DFT results

formula; symmetry; system; method; remark; result
a-Al2O3 (7.2 OH/nm²); -; reaction PH2(tBu) → PH(tBu)* + H* (PH2(tBu) = (tert-butyl)phosphine), 1.11 nm² cell; rev-vdW-DF2//r2SCAN+rVV10; "r2SCAN+rVV10 missed its lab check on barriers; one patch of a glass that a learned potential made; the slab has a lower form"; "activation barrier (from the adsorbed state) 2.42 eV; transition-state energy (relative to the separated reactants) 1.56 eV"
HBr-covered Si(100), 6.8 molecules/nm² adsorbed on the clean p(2×2) buckled-dimer reconstruction; -; 1.18 nm² cell; r2SCAN+rVV10; "a rebuilt layer, which a real surface needn't reach; this method missed its lab check on level shifts"; shift of the vacuum level from the unmodified surface (against the potential deep in the slab) 0.37 eV
cubic Rh; Fm-3m, #225; free-standing (100) slab, 0.19 nm thick,, 1 atomic layer, 300 K, current along [011]; PBEsol on rescaled r2SCAN geometries; not checked against measurements; "ballistic conductance per width (Fermi level shifted by -0.2 eV) 7.24 G₀/nm; ballistic conductance per width (Fermi level shifted by -0.1 eV) 6.87 G₀/nm; ballistic conductance per width (Fermi level shifted by +0.1 eV) 6.67 G₀/nm; ballistic conductance per width (Fermi level shifted by +0.2 eV) 6.44 G₀/nm"
m-Hf0.5Zr0.5O2 (-111) slab in vacuum (P21/c, 2 cation layers); -; Hf and Zr in alternate planes, with 4 H2O taken up on each face per 44 Å² cell; r2SCAN on r2SCAN+rVV10 geometries; the same calculation in r2SCAN+rVV10 missed its lab check; "surface energy (mean of both faces, relative to the crystal and free H2O at 0 K) -0.42 J/m2; energy change from the bare film (per H2O taken up, negative if favorable) -1.087 eV"
reaction of the HF2⁻ anion with Hf(OH)3–OHf(OH)3 (model compound for HfO2) that cleaves the Hf–O linkage in water; -; 1 further explicit water, etchant at 1 mol/L, a path on which the metal first binds the new group; ωB97M-V/C-PCM//B3LYP-D4; "this method missed its lab check; includes the metal's uptake of water; the metal may hold too few waters; with so few waters the separated reactants lie too high, so the etchant seems too reactive; forms with a further bridge, which can be much lower, were left out"; "Gibbs energy of the fourth transition state relative to the separated reactants (Hf-O breaks, 25 °C) -117.1 kJ/mol; Gibbs energy of the product complex relative to the separated reactants (25 °C) -127.4 kJ/mol"
c-BN; -; aluminum at an interstitial site, with the pure elements as reservoirs; HSE06; "a lower state may be missing; the guest may have taken a host atom's site; not converged with the cell's size; not checked against measurements"; formation energy with Fermi level at valence band top (charge -1) 17.21 eV
amorphous Ga-Zn oxide (Ga:Zn = 5:1); -; "O atom (bonded to 2 Ga and 1 Zn; 2.87 Å from the defect) at an O vacancy holding one H (charge +1; as H on metal; the missing O was bonded to 3 Ga; nearest metals Ga at 2.0 Å, Ga at 2.4 Å, Ga at 2.5 Å, Ga at 3.1 Å and Zn at 3.5 Å)"; r²SCAN; "not checked against measurements; a learned potential made the glass; without the cell's charged background, about 0.2 eV higher per unit of positive charge; with the core hole its sign may differ"; "initial-state O 1s binding-energy shift (relative to its element's mean in the defect-free film) -0.21 eV; initial-state O 1s binding-energy shift (relative to the same atom without the defect) -0.10 eV"
β-Si3N4; -; antisite nitrogen on the silicon sublattice, net spin 1 μB at charge -2 and 0 μB at charge -3; DD-r2SCAN; -; "mass-weighted displacement ΔQ between the charge states (-2/-3) 2.69 amu^½ Å; largest displacement of an atom between the charge states (-2/-3) 0.49 Å"
Ta(NH2)F(ads) on nitrogen-terminated ε-TaN(10-11); -; -; rev-vdW-DF2; this method missed its lab check; formation energy (against Ta(s), HF(g), NH3(g) and H2(g)) -3.32 eV
monoclinic HfO2; -; copper at an interstitial site, charge -1, atom: Hf with 7 O at 2.09 to 2.31 Å and 1 Cu at 2.54 Å, 2.5 Å from the defect; PBEsol ΔSCF on r2SCAN geometries; "such values missed their lab check, which had only other elements; the frozen core may make Hf's shifts 10 to 20% too large"; core-level Hf 4f binding-energy shift (relative to the perfect crystal) -1.08 eV
Al-doped Cu Σ5 (310)[001] symmetric tilt grain boundary (fcc); -; one solute atom per 0.81 nm²; r²SCAN; not checked against measurements; free-surface segregation energy from a substitutional site in bulk Cu (negative if bound) (solute at its most stable site on either fracture surface) -0.06 eV
gaseous GeCl3(acac)⁻; -; doublet, anion of: (acetylacetonato)trichlorogermane; ωB97X-D3(BJ); -; zero-point energy 3.152 eV
electron-impact fragmentation of MoO2Br gas into the cation MoO2⁺ and the atomic anion Br⁻; -; -; B2GP-PLYP-D3(BJ)//ωB97X-D3(BJ); "not checked against measurements; spin-contaminated"; thermochemical threshold energy at 0 K 9.43 eV
AsH3 adsorbed on bare NiSi(010), in the setting Pnma, whose b is the shortest axis; -; coverage 0.89 per nm², intact; RPBE; "not checked against measurements; the thin slab distorts; the surface is metastable, as it has a lower form; at best metastable, as a reacted form is lower in r2SCAN+rVV10"; adsorption energy (negative if bound) -0.40 eV
polar o-ZrO2 with 6.25% of the cations replaced by Y and 1.56% of the O sites left vacant as compensation; -; (001) film at +2% biaxial strain, one quasi-random Zr30Y2O63 cell, uniform polarization reversal with oxygen crossing the cation planes, through Pbcm; r2SCAN+rVV10; -; "volume per cation site (at the transition state) 34.09 Å³; calculated band gap (at the transition state) 3.37 eV"
the reaction SiH3I* → SiH3* + I* on Mo(321); -; -; optB88-vdW//rev-vdW-DF2; "the same calculation in rev-vdW-DF2 missed its lab check; it probably has a faster way to split; no saddle, as the path falls straight to the products; a reactant or product has no intact minimum"; energy of the proposed path's top relative to the gas-phase reactant -2.11 eV